formula  symmetry  system  functional  remark  mean nearest-neighbour distance [Å]  film thickness measured between the outermost atomic centers [Å]  closest atom–atom distance [Å]
Hg2Zn3Se3Te2  Cm  (010) surface, 8.5 Å film  HSE06  -  2.506  7.249  2.406
Y2CrMnO6  P21/c  (010) surface, 5.6 Å film  HSE06  not the ground state  1.949  4.636  1.844